Simulation summary

NaSnN in P63mc by r2SCAN+rVV10 -> bulk modulus 62 GPa